{"formula": "BaCaGe (barium calcium germanide)", "sg": "No. 62", "xc": "DFT-HSE06", "calculated band gap E_g [eV]": 0.66}
{"formula": "Ca3NbO6", "sg": "P21", "xc": "DFT-HSE06", "calculated band gap E_g [eV]": 2.20}
{"formula": "Li4Mn(O2)3", "sg": "R3c", "xc": "DFT-HSE06", "calculated band gap E_g [eV]": 3.23}
{"formula": "Be2C2Si", "sg": "No. 186", "xc": "r²SCANh", "calculated band gap E_g [eV]": 2.93}
{"formula": "AlBiSi2", "sg": "No. 6", "xc": "r²SCAN+rVV10", "calculated band gap E_g [eV]": 0.00}
{"formula": "VCrGe2 (vanadium chromium germanide)", "sg": "No. 38", "xc": "DFT-r2SCAN", "calculated band gap E_g [eV]": 0.00}
{"formula": "PbSnMoO6 (lead tin molybdenum oxide)", "sg": "No. 143", "xc": "DFT-HSE06", "calculated band gap E_g [eV]": 2.38}
{"formula": "Nb8C (niobium carbide)", "sg": "No. 11", "xc": "DFT-r2SCAN", "calculated band gap E_g [eV]": 0.00}
{"formula": "CK4O3SSe", "sg": "No. 156", "xc": "DFT-HSE06", "calculated band gap E_g [eV]": 3.03}
{"formula": "intermetallic NbWCo2", "sg": "No. 11", "xc": "DFT-r2SCAN", "calculated band gap E_g [eV]": 0.00}
{"formula": "AuRhS2 (gold rhodium sulfide)", "sg": "No. 166", "xc": "DFT-HSE06", "calculated band gap E_g [eV]": 1.61}
{"formula": "AgInO(AsO4)", "sg": "P-1", "xc": "HSE06+D3", "calculated band gap E_g [eV]": 2.37}
{"formula": "intermetallic Cs3MgInSn3", "sg": "No. 11", "xc": "DFT-HSE06", "calculated band gap E_g [eV]": 0.78}
{"formula": "KTl8YTe6 (potassium thallium yttrium telluride)", "sg": "No. 87", "xc": "DFT-HSE06", "calculated band gap E_g [eV]": 0.66}
{"formula": "ordered MnGa0.5Al0.5As2O8", "sg": "No. 2", "xc": "DFT-HSE06", "calculated band gap E_g [eV]": 3.69}
{"formula": "Ba2MoN2 (barium molybdenum nitride)", "sg": "No. 174", "xc": "DFT-r2SCAN", "calculated band gap E_g [eV]": 0.32}
{"formula": "B2CO6Sb", "sg": "No. 2", "xc": "r²SCAN+rVV10", "calculated band gap E_g [eV]": 2.40}
{"formula": "NO3P2ScTh3", "sg": "No. 11", "xc": "DFT-HSE06", "calculated band gap E_g [eV]": 1.18}
{"formula": "W6Mn23", "sg": "Fm-3m", "case": "no spin", "xc": "DFT-r2SCAN", "calculated band gap E_g [eV]": 0.00}
{"formula": "AgAuIn2Te4 (silver gold indium telluride)", "sg": "No. 111", "xc": "r²SCAN+rVV10", "calculated band gap E_g [eV]": 0.76}
{"formula": "Zn2MnSnO6 (zinc manganese tin oxide)", "sg": "No. 1", "xc": "r²SCAN+U+rVV10", "calculated band gap E_g [eV]": 1.17}
{"formula": "Co10Ni5Pt4Ge (cobalt nickel platinum germanide)", "sg": "No. 123", "xc": "DFT-r2SCAN", "calculated band gap E_g [eV]": 0.00}
{"formula": "Co6Pd3Se8", "sg": "R-3m", "xc": "DFT-r2SCAN", "calculated band gap E_g [eV]": 0.00}
{"formula": "intermetallic BaTi5Al3", "sg": "No. 129", "xc": "DFT-r2SCAN", "calculated band gap E_g [eV]": 0.00}
{"formula": "HgMnTe", "sg": "P4/nmm", "xc": "DFT-HSE06", "calculated band gap E_g [eV]": 0.39}
{"formula": "Y2VTe5 (yttrium vanadium telluride)", "sg": "No. 166", "xc": "r²SCAN+rVV10", "calculated band gap E_g [eV]": 0.00}
{"formula": "ordered Mg0.5Hg0.25Cd0.25Te", "sg": "No. 160", "xc": "DFT-HSE06", "calculated band gap E_g [eV]": 1.30}
{"formula": "F4N2NiO2", "sg": "No. 12", "xc": "DFT-HSE06", "calculated band gap E_g [eV]": 2.46}
{"formula": "intermetallic Co2Ni", "sg": "No. 62", "xc": "DFT-r2SCAN", "calculated band gap E_g [eV]": 0.00}
{"formula": "MgMn2Te3 (magnesium manganese telluride)", "sg": "No. 139", "xc": "DFT-HSE06", "calculated band gap E_g [eV]": 0.80}
{"formula": "Li3Y3SnF16 (lithium yttrium tin fluoride)", "sg": "No. 81", "xc": "DFT-HSE06", "calculated band gap E_g [eV]": 7.75}
{"formula": "Ge", "sg": "I-42d", "xc": "DFT-HSE06", "calculated band gap E_g [eV]": 0.64}